r2SCAN+rVV10//rev-vdW-DF2 gives the reaction NiCl2* → NiCl* + Cl* on Ni-terminated δ-Ni2Si(100) (axes b < a < c) precovered with 5.7 Cl per nm² (1.05 nm² cell) (remark: the same calculation in rev-vdW-DF2 missed its lab check on clean surfaces' barriers; the saddle has no imaginary mode on a rigid slab) an energy of the transition state relative to the gas-phase reactant of -2.43 eV and an energy of the transition state less that on the clean surface, both relative to the gas of 1.04 eV.
PBEsol on HSE06 geometries predicts that Ti_Hf-Zr_Hf in hafnium oxide (HfO₂) [Pca2₁] (charge -1, spin 1/2, about C1 symmetry) (remark: the electron may be partly the host's own) has a net spin on all the Hf atoms of 0.04 electrons, a net spin on all the O atoms of 0.10 electrons, a net spin on all the Ti atoms of 0.84 electrons and a net spin on all the Zr atoms of 0.02 electrons.
r²SCAN predicts that the 11 O atoms (those within 4 Å of the defect) at an O vacancy (charge +2; the missing O was bonded to 1 In, 1 Ga and 2 Zn; nearest metals Zn at 1.9 Å, Ga at 2.2 Å, In at 2.6 Å, Zn at 2.7 Å and Zn at 3.0 Å) in low-density a-InGaZnO₄ (ρ = 4.75 g/cm³) (remark: not checked against measurements; a learned potential made the glass; includes a lasting rearrangement of the glass; without the cell's charged background, about 0.2 eV higher per unit of positive charge) has a mean initial-state O 1s binding-energy shift (relative to the same atoms without the defect) of -0.10 eV.
harmonic transition-state theory on RPBE//rev-vdW-DF2 gives the reaction CO* → C* + O* on Si-terminated NiSi2(111) precovered with 7.8 CO per nm² (1.15 nm² cell) (remark: the surface itself rearranges; an adsorbed state may be short-lived; the layer has a lower arrangement that the search missed; the layer is metastable; the reactant is unbound in this method, so this means little) a log10 of the forward rate constant in s⁻¹ (200 °C) of -0.6, a log10 of the forward rate constant in s⁻¹ (300 °C) of 1.9 and a log10 of the forward rate constant in s⁻¹ (400 °C) of 3.6.
r2SCAN+rVV10 predicts that the ligand transfer F* + SnCl2 → Cl* + SnFCl, which hands Cl to a top Zn atom (originally bonded to 4 F and 1 O) on surface-fluorinated wurtzite ZnO(101̄0), θ(F) = 11.9 nm⁻² (1.34 nm² cell) (remark: this method missed its lab check on barriers; a higher saddle may lie on the way; a lower path may exist; no saddle was found; the surface is metastable, as it has a lower form) has an activation barrier (from the start of the path) of 0.00 eV.
rev-vdW-DF2 gives the band of the bend of NH bonded to two Si (the higher in wavenumber of 2 such; one mode per cell) at the reacting site after the step Ru(dmbd)(CO)3 → Ru(dmbd)(CO)2* + CO (dmbd = 2,3-dimethylbutadiene) on β-Si₃N₄(0001) covered with NH₂ (6.0 nm⁻²) and NH (6.0 nm⁻²) (1.5 nm² cell) (remark: such values missed their lab check in r2SCAN+rVV10; the product may have lower forms) a harmonic wavenumber of 1169 cm-1.
harmonic transition-state theory on rev-vdW-DF2 predicts that the dissociation of adsorbed MoO₂Br₂ into adsorbed MoO₂Br and Br on B-precovered Mo(321) (16.2 B atoms per nm²) (1.11 nm² cell) (remark: this method missed its lab check on clean surfaces' barriers; it may split as it lands; the search may have missed a lower arrangement of the layer; may be too fast, as any rise to the separated fragments isn't counted) has a log10 of the forward rate constant in s⁻¹ (200 °C) of 9.5, a log10 of the forward rate constant in s⁻¹ (300 °C) of 10.0 and a log10 of the forward rate constant in s⁻¹ (400 °C) of 10.4.
DD-PBE0 on HSE06 geometries predicts that Fe_Ti in rutile titanium dioxide (charge -1, spin 5/2, about D2h symmetry, nucleus: Fe with 6 O at 2.00 to 2.02 Å, part of the defect and with the most spin) (remark: transition-metal guests' couplings missed their lab check; the orbital term is left out, and may be large) has an isotropic ⁵⁷Fe hyperfine coupling a of -18.9 MHz and an axial ⁵⁷Fe hyperfine coupling b (A∥ = a + 2b) of -0.08 MHz.
r²SCAN predicts that α-Ga₂O₃ (R-3c) doped with W on 1.56% of the Ga sites (6.5×10²⁰ cm⁻³) (periodic array of neutral dopants, at the undoped r2SCAN lattice, no spin-orbit coupling) (remark: not checked against measurements) has a band velocity relative to the undoped band's (corrected for the array's band folding, conduction band, at the level that one electron per dopant would reach) of 0.99, a spectral weight kept by the unfolded band (conduction band, at the level that one electron per dopant would reach) of 99 %, a share of the band on W (conduction band, at the level that one electron per dopant would reach) of 0.3 % and a share of the band on the replaced atom before doping (conduction band, at the level that one electron per dopant would reach) of 0.8 %.
r²SCAN gives C_O-Y_Hf in HZO (HfZrO₄) [Pc] (an ordered alloy, in its lowest form at each charge) (remark: its two charges lie on unlike sites or axes; not checked against measurements) a transition level above valence band (+1/-1) of 2.39 eV, a pressure coefficient of the transition level's height above the valence band (+1/-1) of -2 meV/GPa and a pressure coefficient of the transition level's depth below the conduction band (+1/-1) of 15 meV/GPa.
r²SCAN predicts that Al_Si-F_O in hafnon (hafnium silicate) (charge 0, Cs symmetry, local vibrational mode: the only one, in a phonon gap) (remark: may lie within the host's longitudinal optical band) has a share of the mode's kinetic energy (on the defect's Al) of 0.15, a share of the mode's kinetic energy (on an O 1.70 Å from the defect's Al, the highest in share of 3 such) of 0.13, a share of the mode's kinetic energy (on an O 1.70 Å from the defect's Al, the 2nd highest in share of 3 such) of 0.13, a share of the mode's kinetic energy (on an O 1.70 Å from the defect's Al, the 3rd highest in share of 3 such) of 0.12 and a share of the mode's kinetic energy (on the defect's F) of 0.07.
LAK on r2SCAN geometries gives a Ga atom (bonded to 4 O; to 5 O without the defect; 2.97 Å from the defect) at an O vacancy (charge 0; the missing O was bonded to 2 Ga and 1 Zn; nearest metals Ga at 1.5 Å, Zn at 1.8 Å, In at 2.5 Å, Ga at 3.0 Å and Zn at 3.2 Å) in amorphous In-Ga-Zn oxide (In:Ga:Zn = 2:3:1) (remark: such values missed their lab check; a learned potential made the glass) a quadrupole coupling C_Q of ⁷¹Ga of 20.2 MHz.
harmonic transition-state theory on r2SCAN+rVV10//rev-vdW-DF2 gives SiFN(CH₃)₂* → SiN(CH₃)₂* + F* on Si/Ti-terminated Ti₅Si₃(0001) (remark: the same calculation in rev-vdW-DF2 missed its lab check on barriers; run without spin, with rev-vdW-DF2's change with spin added; the program warned about an electronic state; the barrier may be too low, as DFT didn't follow the whole path) a log10 of the forward rate constant in s⁻¹ (200 °C) of 8.9, a log10 of the forward rate constant in s⁻¹ (300 °C) of 9.6, a log10 of the forward rate constant in s⁻¹ (400 °C) of 10.1 and a log10 of the backward rate constant in s⁻¹ (300 °C, per site at unit coverages) of 2.9.
GGA-PBEsol predicts that an ordered alloy with Bi on 1 of 8 As sites in gallium arsenide (GaAs) [F4̄3m] (neutral Ga8As7Bi cell of symmetry F-43m, in shear on (111) along [11-2], other stresses relaxed) (remark: not checked against measurements; earlier instabilities weren't tested) has an ideal shear strength (first peak of the true stress) of 3.99 GPa, an engineering shear strain at the peak stress of 24.5 % and a change in the ideal shear strength from the pure host's of -20.9 %.
r2SCAN ΔSCF gives Ga_Al-Ge_Al in wurtzite aluminum nitride [P6₃mc] (charge +1, atom: N with 1 Ge at 1.88 Å, 2 Al at 1.91 Å and 1 Ga at 1.98 Å, 1.9 Å from the defect) (remark: such values missed their lab check) a core-level N 1s binding-energy shift (relative to the perfect crystal) of 1.22 eV, an initial-state part of the N 1s shift (relative to the perfect crystal) of 1.52 eV and a final-state (screening) part of the N 1s shift (relative to the perfect crystal) of -0.30 eV.
r2SCAN+rVV10 predicts that the band of the antisymmetric deformation of CH3 bonded to Si (6 modes per cell) at the reacting site before the step O-SiMe3* + HfCl4 → O-HfCl3* + SiMe3Cl (earlier: SiMe3(NMe2) binds at O-H and loses NMe2 as HNMe2) on α-cristobalite SiO2(101) with 4.9 single silanols per nm² (1.6 nm² cell) (remark: such values missed their lab check in r2SCAN+rVV10) has a harmonic wavenumber (intensity-weighted mean) of 1455 cm-1 and a harmonic wavenumber with D in place of H of 1049 cm-1.